{"formula": "reaction Al(acac)(CH3)2* → Al(CH3)2* + acac* on Al-terminated θ-CuAl2(001)", "case": "acac: acetylacetonate", "xc": "rev-vdW-DF2", "remark": "this method missed its lab check", "activation barrier from the adsorbed reactant [eV]": 0.89, "energy of the transition state relative to the gas-phase reactant [eV]": -1.06}
{"formula": "monoclinic hafnium oxide", "case": "(Si_Hf–N_i) defect complex, charge +1, C1 symmetry, local vibrational mode: the 3rd highest of 4, mainly a stretch of O-Si", "xc": "PBEsol at r2SCAN's lattice", "remark": "its lab check passed, but had no case like this", "harmonic wavenumber [cm-1]": 856}
{"formula": "an O vacancy in amorphous InGaZnO4", "case": "mean over 5 sites with 2 In + 1 Ga + 1 Zn around the O site, Fermi level at the conduction band minimum, against ½O2", "xc": "hybrid DFT (HSE06)", "remark": "a learned potential made the glass; not checked against measurements", "formation energy (charge +2) [eV]": 3.62}
{"formula": "a Si dangling bond (backed by three Si) near the interface of SiO2 on Si0.75Ge0.25(001) strained to Si", "case": "0.8 Å into the Si0.75Ge0.25 from interface 2, total charge 0, reaction: Si-F + H2O → Si-OH + HF", "xc": "r2SCAN+rVV10", "remark": "one path at one site in one model; may include a change elsewhere in the stack; not checked against measurements", "energy of the initial state relative to the neutral passivated site alone and H2O in the gas [eV]": 0.20, "energy of the transition state relative to the neutral passivated site alone and H2O in the gas [eV]": 0.91, "energy of the final state relative to the neutral passivated site alone and H2O in the gas [eV]": 0.53}
{"formula": "amorphous Si2N2O with 1.7 NH2, 3.4 OH and 3.4 NH per nm²", "case": "surface O atom (bonded to 2 Si; 2.8 Å below the surface's top heavy atom; one of 5 alike)", "xc": "r2SCAN ΔSCF on r2SCAN+rVV10 geometries", "remark": "its lab check passed, but had no case like this; one small patch, and a learned potential made the glass; the surface is metastable, as it has a lower form", "core-level O 1s binding energy (from the vacuum level, calibrated to one measured line) [eV]": 536.64, "core-level O 1s binding-energy shift (relative to the substrate's own line) [eV]": 0.29, "initial-state part of the O 1s shift (relative to the substrate's own line) [eV]": 0.04, "final-state (screening) part of the O 1s shift (relative to the substrate's own line) [eV]": 0.25}
{"formula": "bare (110) face of molybdenum", "case": "reaction Ru(tmm)(CO)3 → Ru(tmm)(CO)2* + CO* (Ru(tmm)(CO)3 = tricarbonyl(trimethylenemethane)ruthenium) at a full inhibitor layer of trimethoxy(propyl)silane (bound by Si(nPr)(OMe)3 → SiC5H13O2* + CH2O* + ½ H2; 2.0 per nm²), A = 1.54 nm², P = 10 Pa", "xc": "transition-state theory on r2SCAN+rVV10", "remark": "not checked against measurements; from a constrained structure, not a true saddle; the inhibitors move aside, over an unknown barrier; the product can fall back, so it assumes a further step that takes 1 s; the top may be a constrained point on the way into the layer; with estimated vibrations", "log10 of the net rate per site in s⁻¹, ignoring competing reactions (150 °C)": -5.2, "log10 of the net rate per site in s⁻¹, ignoring competing reactions (250 °C)": -4.8, "log10 of the net rate per site in s⁻¹, ignoring competing reactions (350 °C)": -5.5}
{"formula": "orthorhombic Pca2₁ ZrO2", "case": "(011) film, equibiaxial strain -3% (tensile positive)", "xc": "DFT (r2SCAN)", "remark": "not checked against measurements", "calculated band gap [eV]": 4.4}
{"formula": "Si-Si bond-breaking attack of HF2⁻(aq) on the Si(OH)F2-SiH3 cluster model of silicon", "case": "with 3 extra explicit water molecules and 1 M etchant, via an associative route", "xc": "LC-ωPBE-D3(BJ)/SMD//B3LYP-D4", "remark": "this method missed its lab check", "Gibbs energy barrier at 25 °C (largest rise from the reactants or any minimum reached first) [kJ/mol]": 77.2, "log10 of the Eyring rate per bond in s⁻¹ (25 °C, 1 mol/L of etchant)": -0.7}
{"formula": "the reaction CHCCHCO* → CCCHCO* + H* on Ru(10-11)", "xc": "RPBE//rev-vdW-DF2", "remark": "not checked against measurements", "reaction energy (each species adsorbed separately) [eV]": 0.13}
{"formula": "polar orthorhombic ZrO2 (space group 29) with cation-site Sc at 6.25% and compensating O vacancies on 1.56% of the O sublattice", "case": "(001) film, in-plane biaxial strain +2%, a single quasi-random Zr30Sc2O63 configuration, best (lowest) unconstrained path found for reversing P in 32 f.u.", "xc": "HSE06 on r2SCAN+rVV10 geometries", "remark": "not checked against measurements; the path passes a structure below both polar states", "switching barrier [meV per formula unit]": 5.4}
{"formula": "amorphous Ga-Zn mixed oxide with a molar Ga-to-Zn ratio of 1:5", "case": "Zn atom (neighbours O at 1.93, 1.97, 2.03 and 2.08 Å; nearest metal Zn at 2.86 Å; 4.25 Å from the defect) at an O vacancy (charge +1; the missing O was bonded to 2 Ga and 1 Zn; nearest metals Ga at 1.6 Å, Ga at 1.9 Å, Zn at 2.2 Å, Zn at 3.0 Å and Zn at 3.4 Å)", "xc": "LAK on r2SCAN geometries", "remark": "not checked against measurements; a learned potential made the glass; the structure isn't a minimum in HSE06; the isotropic part lacks core polarization; this form is never the stable one in HSE06", "isotropic ⁶⁷Zn hyperfine coupling [MHz]": 6.1, "principal ⁶⁷Zn hyperfine value (smallest in size) [MHz]": 5.5, "principal ⁶⁷Zn hyperfine value (middle in size) [MHz]": 5.6, "principal ⁶⁷Zn hyperfine value (largest in size) [MHz]": 7.2}
{"formula": "gaseous CaMe", "case": "name: methylcalcium", "xc": "binary-encounter-Bethe (BEB) theory on Hartree-Fock orbitals with an ωB97M-V threshold", "remark": "not checked against measurements", "total electron-impact ionization cross section at 50 eV [Å²]": 8.92, "total electron-impact ionization cross section at 70 eV [Å²]": 8.40, "total electron-impact ionization cross section at 100 eV [Å²]": 7.46, "total electron-impact ionization cross section at 200 eV [Å²]": 5.25, "total electron-impact ionization cross section at 500 eV [Å²]": 2.83, "total electron-impact ionization cross section at 1000 eV [Å²]": 1.66}